Sc2SeS2 (Immm), carriers: holes by a thermal average over PBEsol's bands (fitted to HSE06's, with spin-orbit coupling) → conductivity effective mass of holes from the HSE06 band structure 0.423 m₀
ilmenite sodium metaantimonate by a thermal average over PBEsol's bands (fitted to HSE06's) → conductivity effective mass of holes from the HSE06 band structure 8.057 m₀
wurtzite BeSe (P63mc) by a thermal average over PBEsol's bands (fitted to HSE06's, with spin-orbit coupling) → conductivity effective mass of holes from the HSE06 band structure 0.605 m₀
zinc-blende beryllium monosulfide by a thermal average over PBEsol's bands (fitted to HSE06's, with spin-orbit coupling) → conductivity effective mass of holes from the HSE06 band structure 0.774 m₀
N2 Se1 Zr2 (P63/mmc) by a thermal average over PBEsol's bands (fitted to HSE06's, with spin-orbit coupling) → conductivity effective mass of holes from the HSE06 band structure 0.559 m₀
tungsten(IV) sulfide (R3m) by a thermal average over PBEsol's bands (fitted to HSE06's) → conductivity effective mass of holes from the HSE06 band structure 0.542 m₀
Cs3TmS3 (cesium thulium sulfide) (C2/m) by a thermal average over PBEsol's bands (fitted to HSE06's) → conductivity effective mass of holes from the HSE06 band structure 4.567 m₀
chalcopyrite copper aluminium ditelluride by a thermal average over PBEsol's bands (fitted to HSE06's, with spin-orbit coupling) → conductivity effective mass of holes from the HSE06 band structure 0.515 m₀
Al1 C1 O1 Sc1 (P63mc) by a thermal average over PBEsol's bands (fitted to HSE06's) → conductivity effective mass of holes from the HSE06 band structure 0.861 m₀